Calculations on an isolated Cu adatom on Cu(111) with 0.25 ML of Pb substituted into the surface layer with RPBE (remark: not checked against measurements; the added element's arrangement is assumed) yield a ΔE_hop, easy direction of 0.432 eV and an activation barrier for atomic exchange between the adatom and the surface layer of 0.767 eV.